Simulation summary

| Formula | Space group | Method | Volume per atom [Å³/atom] |
|---|---|---|---|
| HfSTe | F-43m, cubic | AM05 | 27.0 |
| PdPt4 | C2/m | PET-OMat-S (machine-learned potential) | 15.5 |
| In3BAs2Sb2 | Pmm2, orthorhombic | DFT (PBEsol) | 26.9 |
| Zr2PdSi2 | Immm, orthorhombic | DFT (PBEsol) | 16.6 |